| compound | symmetry | theory | result |
|---|---|---|---|
| La2IrGe3 | Fmmm, orthorhombic | v2-sregTM | mean density of states in a window of roughly ±0.4 eV centred on EF 0.471 states/eV per atom |
| LiFe3C | Pm-3m | SevenNet-0 (machine-learned potential) | Voigt–Reuss–Hill shear modulus 71.11 GPa; E_VRH 183.0 GPa; elastic stiffness c11 338.4 GPa; elastic stiffness c12 45.53 GPa; elastic stiffness c44 41.81 GPa; polycrystalline Poisson's ratio ν (Hill average) 0.287 |